Calculated properties

When the (11-20) surface of NaO (P63/mmc) (3.7 Å film) is calculated with HSE06 hybrid DFT, the computed band gap is 2.41 eV.
We ran HSE06 hybrid DFT on MgCd₂Hf₃N₆ (P31m, #157) and found that its computed band gap is 2.87 eV.
When the (010) face of MgZnS₂ (Pmc2₁, #26) (20.3 Å film) is calculated with mBEEF, the computed band gap is 3.45 eV.
We ran r2SCAN meta-GGA on μ-Ta₆Fe₇ and found that its computed band gap is 0.00 eV.